Simulation summary

* TiTa2S6 (C2/m): r2SCAN+rVV10 shortest Ta–S bond length 2.42 angstrom, shortest Ti–S bond length 2.44 angstrom
* Ti4O5 (I4/m): r2SCAN+U shortest Ti–O bond length 2.04 angstrom